{"compound": "ordered Ge0.5Si0.5S2", "space_group": "I-4", "method": "PBE+D3(BJ)", "remark": "doubtful: it includes the strain energy of another functional's geometry", "heat of formation [eV/atom]": -0.59}
{"compound": "Si2GeO6", "space_group": "C2", "system": "+3.6% (001) biaxial strain, out-of-plane dimension fixed", "method": "SevenNet-0 (machine-learned potential)", "strain energy [meV/atom]": 8.090, "average in-plane stress (tensile positive) [GPa]": 2.437}